FeCoAl3 (P4mm)
functional: r2SCAN meta-GGA
crystal density: 5.39 g/cm^3
energy relative to competing phases: 15 meV atom⁻¹
cohesive energy per atom: 4.38 eV atom⁻¹
electronic density of states at the Fermi level N(E_F): 0.16 per eV per atom

Y4Co19Ir (Imm2)
functional: r2SCAN meta-GGA
anisotropy field μ0H_A (self-consistent r2SCAN): 10.9 T
κ (magnetic hardness, r2SCAN, self-consistent): 2.25
self-consistent r2SCAN energy-product limit: 232 kJ/m³
r²SCAN-calculated μ_0M_s: 1.08 T

Y4B3 (Pmma)
functional: r2SCAN meta-GGA
remark: the magnetic order is undecided
magnetic moment: 0.25 μ_B/atom

Cs10CrO5(N3)5F (P1)
functional: r²SCAN+rVV10
incompressibility: 17 GPa

Ba2MoN2 (Ibam)
functional: r2SCAN meta-GGA
crystal density: 5.30 g/cm^3
energy relative to competing phases: 327 meV atom⁻¹
cohesive energy per atom: 4.40 eV atom⁻¹
electronic density of states at the Fermi level N(E_F): 0.51 per eV per atom

La3Ni2B2N3 (I4/mmm)
functional: r2SCAN meta-GGA
magnetic moment: 0.00 μ_B/atom

Y5FeRu (Cc)
functional: r2SCAN meta-GGA
magnetic moment: 0.00 μ_B/atom

iron tetrafluoride (I41/amd)
functional: a test of r²SCAN+U's magnetic order (no splitting calculated)
average altermagnetic spin splitting (HSE06): 0.000 eV

CaIr2O5 (C2/m)
functional: r2SCAN meta-GGA
magnetic moment: 0.00 μ_B/atom

Nb5Fe3 (P4/mmm)
functional: r2SCAN meta-GGA
remark: the magnetic order is undecided
max. atomic moment: 2.11 μB
μ_0M: 0.33 T
magnitude of the spin polarization at the Fermi level: 47 %
energetic preference for ferromagnetism over the lowest-lying alternative ordering: 1 meV per magnetic atom

CuV12O30 (C2/m)
functional: r2SCAN meta-GGA
E_f: -2.40 eV atom⁻¹

tellurium trioxide (C2/c), spin polarisation off
functional: r2SCAN meta-GGA
crystal density: 5.28 g/cm^3
cohesive energy per atom: 3.37 eV atom⁻¹
lab value: TeO3 (α): density = 5.07 g/cm³